Calculated properties

An F atom (bonded to C) of intact adsorbed CH2F2 on amorphous HfO2 with 6.7 OH per nm² (coverage 0.84 per nm²) was studied in r2SCAN ΔSCF on r2SCAN+rVV10 geometries (remark: not checked against measurements; one small patch, and a learned potential made the glass), where its F 1s core-level shift (CLS) from the line of F bound to C in gas-phase CH<sub>2</sub>F<sub>2</sub> equals -1.09 eV, its F 1s BE shift, initial-state part (reference: F bonded to C in gas-phase CH<sub>2</sub>F<sub>2</sub>) equals 0.57 eV and its screening contribution to the F 1s binding energy shift with respect to F bound to C in gaseous CH<sub>2</sub>F<sub>2</sub> equals -1.66 eV.